According to r2SCAN, Sc at the Σ17 (530)[001] STGB in bcc Mo (solute on the Mo site 3.0 Å away from the interface plane, boundary area of 0.87 nm² per solute atom) (remark: this method missed its lab check) has a segregation energy from a substitutional site in bulk Mo (negative if bound) of -0.25 eV.